{"formula": "CuTaO3", "sg": "C2/m", "case": "p-type transport", "xc": "r2SCAN + SOC", "remark": "The undoped crystal's own electrons and holes change the coefficient by 10 μV/K or more up to 10¹⁸ per cm³ at 900 K, and the second set's often at heavier doping and lower temperature too. Those values hang on the gap, and on giving electrons and holes the same relaxation time. r2SCAN usually makes a gap too narrow. HSE06 gives these bands a gap of 2.84 eV; The holes are so heavy that they may hop rather than move in bands, which the calculation assumes", "Seebeck coefficient S at T = 300 K and doping concentration 1e+18 cm⁻³ [uV/K]": 799, "Seebeck coefficient S at T = 300 K and doping concentration 1e+19 cm⁻³ [uV/K]": 601, "Seebeck coefficient S at T = 300 K and doping concentration 1e+20 cm⁻³ [uV/K]": 402, "Seebeck coefficient S at T = 300 K and doping concentration 1e+21 cm⁻³ [uV/K]": 203}
{"formula": "Cu3NbSe2S2", "sg": "Cmm2", "xc": "DFT (r2SCAN)", "centre of the most intense infrared absorption band [cm^-1]": 423, "I_IR of the strongest band [km/mol]": 172, "total IR intensity [km/mol]": 388, "ω_LO,max [cm^-1]": 432}
{"formula": "Cs3LaY2S6", "sg": "C2/m", "xc": "r2SCAN+rVV10", "√⟨u_a²⟩ of Cs at 298 K [angstrom]": 0.137, "rms vibrational amplitude of Cs in the b direction at 298 K [angstrom]": 0.137, "rms displacement of Cs along c at 298 K [angstrom]": 0.117, "√⟨u_a²⟩ of La at 298 K [angstrom]": 0.086, "rms vibrational amplitude of La in the b direction at 298 K [angstrom]": 0.086, "rms displacement of La along c at 298 K [angstrom]": 0.099}
{"formula": "Ag2ZnSiS4", "sg": "Pc", "xc": "DFT (r2SCAN)", "per-axis u_rms of Si at T = 0 K [pm]": 4.8, "per-axis u_rms of Si at T = 300 K [pm]": 9.3, "per-axis u_rms of S at T = 0 K [pm]": 5.2, "per-axis u_rms of S at T = 300 K [pm]": 11.1, "per-axis u_rms of Zn at T = 0 K [pm]": 5.0, "per-axis u_rms of Zn at T = 300 K [pm]": 11.8}
{"formula": "Sc2Rh5GeB2", "sg": "P4/mbm", "xc": "HSE06 + SOC", "intrinsic conductivity normalised by the relaxation time τ at 300 K [×10¹⁸ per Ω m s]": 200, "intrinsic conductivity normalised by the relaxation time τ at 600 K [×10¹⁸ per Ω m s]": 200, "intrinsic conductivity normalised by the relaxation time τ at 900 K [×10¹⁸ per Ω m s]": 200}
{"formula": "La2GeI2", "sg": "P-3m1", "xc": "r2SCAN+rVV10", "average frequency weighted by the La partial VDOS [cm^-1]": 104, "average frequency weighted by the Ge partial VDOS [cm^-1]": 137, "average frequency weighted by the I partial VDOS [cm^-1]": 74}
{"formula": "SbAsP2", "sg": "Cm", "xc": "r2SCAN+rVV10", "one-dimensional rms displacement of Sb atoms at 0 K [angstrom]": 0.042, "one-dimensional rms displacement of As atoms at 0 K [angstrom]": 0.046, "one-dimensional rms displacement of P atoms at 0 K [angstrom]": 0.054}
{"formula": "orthorhombic potassium cyanide", "sg": "Pmmn", "case": "conduction electrons", "xc": "HSE06 + SOC", "highest power factor normalised by the relaxation time at 300 K [×10¹⁰ W/(m K² s)]": 9.8, "highest power factor normalised by the relaxation time at 600 K [×10¹⁰ W/(m K² s)]": 29, "highest power factor normalised by the relaxation time at 900 K [×10¹⁰ W/(m K² s)]": 47}
{"formula": "DyPtBi", "sg": "F-43m", "xc": "DFT (r2SCAN)", "vibrational contribution to the free energy at 50 K [meV per atom]": 18, "vibrational contribution to the free energy at 100 K [meV per atom]": 11, "vibrational contribution to the free energy at 200 K [meV per atom]": -18, "vibrational contribution to the free energy at 298 K [meV per atom]": -58, "vibrational contribution to the free energy at 600 K [meV per atom]": -227, "vibrational contribution to the free energy at 1000 K [meV per atom]": -510}
{"formula": "chalcopyrite BeSiAs2", "case": "p-type transport", "xc": "HSE06 + SOC", "highest power factor normalised by the relaxation time at 300 K [×10¹⁰ W/(m K² s)]": 8.5, "highest power factor normalised by the relaxation time at 600 K [×10¹⁰ W/(m K² s)]": 31, "highest power factor normalised by the relaxation time at 900 K [×10¹⁰ W/(m K² s)]": 62}
{"formula": "Cs2V5O13", "sg": "I4mm", "xc": "r2SCAN+U", "average on-site harmonic force constant for cesium [N/m]": 29, "average on-site harmonic force constant for vanadium [N/m]": 739, "average on-site harmonic force constant for oxygen [N/m]": 260}
{"formula": "Sn4SeS3", "sg": "Pm", "xc": "DFT (r2SCAN)", "n for E ∥ (θ = 88° from z, φ = 0° from x)": 3.495, "n for E ∥ (θ = 2° from z, φ = 180° from x)": 3.623, "refractive index for polarisation parallel to the b-axis": 3.753}
{"formula": "NbO2", "sg": "P21/c", "xc": "r2SCAN + SOC", "remark": "The undoped crystal's own electrons and holes change the coefficient by 10 μV/K or more up to 10¹⁹ per cm³ at 600 K and up to 10²⁰ at 900 K, and the second set's often at heavier doping and lower temperature too. Those values, of which some even have their sign reversed, hang on the gap, and on giving electrons and holes the same relaxation time. r2SCAN usually makes a gap too narrow. HSE06 gives these bands a gap of 1.16 eV", "intrinsic Seebeck coefficient along the direction of highest electrical conductivity at 300 K [uV/K]": -694, "intrinsic Seebeck coefficient along the direction of highest electrical conductivity at 600 K [uV/K]": -418, "intrinsic Seebeck coefficient along the direction of highest electrical conductivity at 900 K [uV/K]": -319, "intrinsic S at T = 300 K along the principal axis with the second-largest σ [uV/K]": -577, "intrinsic S at T = 600 K along the principal axis with the second-largest σ [uV/K]": -385, "intrinsic S at T = 900 K along the principal axis with the second-largest σ [uV/K]": -308}
{"formula": "La2NiSnO6", "sg": "P2_1/c", "case": "T/K = 300", "xc": "r2SCAN+U", "lattice thermal conductivity [W m-1 K-1]": 4.5, "κ_L (isotopically pure) [W m-1 K-1]": 4.5, "polycrystalline lattice thermal conductivity (100 nm grain size) [W m-1 K-1]": 2.9, "lattice thermal diffusivity α_L [mm²/s]": 1.7, "C_V/V [MJ/(m³ K)]": 2.62, "heat-capacity-weighted anharmonic phonon linewidth as a percentage of frequency": 2.6}
{"formula": "half-Heusler LiMgAs", "xc": "HSE06 + SOC", "undoped Seebeck coefficient at 900 K in the density-of-states scattering model [uV/K]": -867}
{"formula": "Ba2InNbO6", "sg": "Fm-3m", "case": "at 300 K", "xc": "DFT (r2SCAN)", "percentage ratio of third-order to harmonic forces under classical thermal sampling": 15, "percentage share of four-phonon interactions in the scattering of heat-conducting phonons": 14, "percentage contribution of tunneling to thermal conductivity": 7}
{"formula": "Ti2Sn3O10", "sg": "Cmm2", "xc": "hybrid DFT (HSE06)", "optical dielectric constant": 4.63, "index of refraction": 2.15, "birefringence": 0.150, "optical reflectivity at photon energies below E_g": 0.133, "optical polarizability [Å³ per formula unit]": 22.4}
{"formula": "copper gallium sulfide (CuGaS2)", "sg": "Pmn2_1", "xc": "DFT (r2SCAN)", "one-dimensional rms displacement of Cu atoms at 0 K [angstrom]": 0.053, "one-dimensional rms displacement of Ga atoms at 0 K [angstrom]": 0.044, "one-dimensional rms displacement of S atoms at 0 K [angstrom]": 0.050}
{"formula": "BaPt2S3", "sg": "P4_12_12", "case": "p-type transport", "xc": "HSE06 + SOC", "Seebeck coefficient S at T = 900 K and doping concentration 1e+18 cm⁻³ [uV/K]": 732, "Seebeck coefficient S at T = 900 K and doping concentration 1e+19 cm⁻³ [uV/K]": 534, "Seebeck coefficient S at T = 900 K and doping concentration 1e+20 cm⁻³ [uV/K]": 341, "Seebeck coefficient S at T = 900 K and doping concentration 1e+21 cm⁻³ [uV/K]": 171}
{"formula": "CaAl2P2", "sg": "P6_3/mmc", "case": "T/K = 300", "xc": "DFT (r2SCAN)", "median mean free path Λ of thermal energy carriers [nm]": 38, "median phonon group velocity (heat-carrying modes) [km s⁻¹]": 3.7, "τ_median of heat-conducting phonons [ps]": 11}
{"formula": "MgCdSi2As4", "sg": "I-4", "xc": "DFT (r2SCAN)", "temperature coefficient of the conduction band edge at 300 K (fixed lattice) [meV/K]": -0.21, "CBM ZPR (fixed lattice) [meV]": -35, "conduction band edge shift at 300 K (fixed lattice) [meV]": -79}
{"formula": "InMoO4", "sg": "C2/c", "case": "T/K = 600", "xc": "r2SCAN+U", "percentage ratio of third-order to harmonic forces under classical thermal sampling": 20, "percentage share of four-phonon interactions in the scattering of heat-conducting phonons": 18, "percentage contribution of tunneling to thermal conductivity": 25}
{"formula": "Ca2SnO2Se2", "sg": "C2/m", "xc": "DFT (r2SCAN)", "electron Fröhlich parameter α_e": 2.69, "electron-polaron binding energy E_b [meV]": 107, "electron polaron mass [m₀]": 2.2, "Fröhlich polaron coupling constant for holes": 2.11, "binding energy E_pol of a hole polaron [meV]": 83, "polaron mass for holes [m₀]": 1.0}
{"formula": "CdI2-type vanadium(II) chloride", "xc": "r2SCAN+U+rVV10", "average on-site harmonic force constant for vanadium [N/m]": 152, "average on-site harmonic force constant for chlorine [N/m]": 96}
{"formula": "CdSb2", "sg": "Pna2_1", "xc": "r2SCAN and r2SCAN+rVV10", "ω_LO,max [cm^-1]": 186}
{"formula": "Y2Ge2O7", "sg": "P43212", "case": "holes", "xc": "HSE06 + SOC", "remark": "The holes are so heavy that they may hop rather than move in bands, which the calculation assumes", "Seebeck coefficient S at T = 900 K and doping concentration 1e+18 cm⁻³ [uV/K]": 883, "Seebeck coefficient S at T = 900 K and doping concentration 1e+19 cm⁻³ [uV/K]": 685, "Seebeck coefficient S at T = 900 K and doping concentration 1e+20 cm⁻³ [uV/K]": 487, "Seebeck coefficient S at T = 900 K and doping concentration 1e+21 cm⁻³ [uV/K]": 289}
{"formula": "Ca2MgSb2", "sg": "Cmc2_1", "xc": "r2SCAN and r2SCAN+rVV10", "remark": "signs depend on the cell's orientation", "electro-optic coefficient r23 [pm/V]": 2.40, "electro-optic coefficient r33 [pm/V]": 1.85, "electro-optic coefficient r51 [pm/V]": -1.02, "electro-optic coefficient r42 [pm/V]": 1.01, "electro-optic coefficient r13 [pm/V]": 0.76}
{"formula": "RbPbPS4", "sg": "P2_12_12_1", "xc": "r2SCAN+rVV10", "vibrational contribution to the free energy at 50 K [meV per atom]": 36, "vibrational contribution to the free energy at 100 K [meV per atom]": 31, "vibrational contribution to the free energy at 200 K [meV per atom]": 8, "vibrational contribution to the free energy at 298 K [meV per atom]": -25, "vibrational contribution to the free energy at 600 K [meV per atom]": -166, "vibrational contribution to the free energy at 1000 K [meV per atom]": -412}
{"formula": "Ca2ZnHfS5", "sg": "Cmc2_1", "case": "T/K = 300", "xc": "DFT (r2SCAN)", "cutoff frequency for 50% of the phonon heat transport [cm^-1]": 45, "cutoff frequency for 90% of the phonon heat transport [cm^-1]": 146}
{"formula": "Ca4O3F2", "sg": "C2/m", "xc": "DFT (r2SCAN)", "centre of the most intense infrared absorption band [cm^-1]": 350, "I_IR of the strongest band [km/mol]": 935, "total IR intensity [km/mol]": 4515, "ω_LO,max [cm^-1]": 566}
{"formula": "CrZrF6", "sg": "I4/mmm", "xc": "r2SCAN+U and HSE06", "remark": "has imaginary modes", "ω_LO,max [cm^-1]": 660}
{"formula": "BaCu2Ga", "sg": "R-3m", "xc": "DFT (r2SCAN)", "critical temperature for superconductivity with Coulomb parameter μ* = 0.10 [K]": 1.4, "critical temperature for superconductivity with Coulomb parameter μ* = 0.16 [K]": 0.49}